cubic lead(110)/cubic YAG(110)
functional: r²SCAN+rVV10
shortest distance across: 2.16 Å

tetragonal CoPt(101)/trigonal SrMg2Bi2(0001)
functional: r²SCAN+rVV10
shortest distance across: 2.60 Å
interface dipole: 1.71 eV

hexagonal tungsten mononitride (0001)/rhombohedral gallium oxide (0001)
functional: r²SCAN+rVV10
shortest distance across: 2.31 Å
interface dipole: 2.05 eV

I-43d Cu15Si4(110) on F-43m HoAuSn(110)
functional: r²SCAN+rVV10
shortest distance across: 2.55 Å
interface dipole: 0.44 eV

rhombohedral neodymium aluminate (01-12)/orthorhombic cadmium diphosphide (100)
functional: r²SCAN+rVV10
shortest distance across: 2.11 Å

hexagonal titanium diboride (0001)/orthorhombic BaB2Se6(001)
functional: r²SCAN+rVV10
shortest distance across: 2.40 Å
interface dipole: 1.07 eV

P-421c Pd4Se(100) on R-3m RbLuSe2(10-14)
functional: r²SCAN+rVV10
shortest distance across: 2.46 Å
interface dipole: 1.37 eV

cubic SrHg(111)/trigonal silica(10-10)
functional: r²SCAN+rVV10
shortest distance across: 2.48 Å

cubic LuIr2(100)/monoclinic HZO(001) [ferroelectric hafnia (100)]
functional: r²SCAN+rVV10
shortest distance across: 2.10 Å
interface dipole: -1.00 eV

rhombohedral antimony(0001)/orthorhombic tin sesquisulfide (001)
functional: r²SCAN+rVV10
shortest distance across: 3.41 Å
interface dipole: -0.24 eV

cubic MgAu(100)/monoclinic titanium trisulfide (001)
functional: r²SCAN+rVV10
shortest distance across: 2.42 Å
interface dipole: -1.72 eV

titanium disilicide (001) [Fddd]/tetragonal barium molybdate (001)
functional: r²SCAN+rVV10
shortest distance across: 1.74 Å
interface dipole: 0.66 eV

cubic molybdenum(111)/hexagonal tungsten diselenide (0001)
functional: r²SCAN+rVV10
shortest distance across: 2.56 Å
interface dipole: -0.22 eV

hexagonal Ti2AlN(10-10)/tetragonal germanium dioxide (100)
functional: r²SCAN+rVV10
shortest distance across: 1.78 Å
interface dipole: -1.62 eV

cubic SrPd2(111)/trigonal Ag2BaS2(0001)
functional: r²SCAN+rVV10
shortest distance across: 2.60 Å
interface dipole: -1.93 eV

tetragonal KInTe2(211)/orthorhombic disilicon dinitride oxide (100)
functional: r²SCAN+rVV10
shortest distance across: 2.03 Å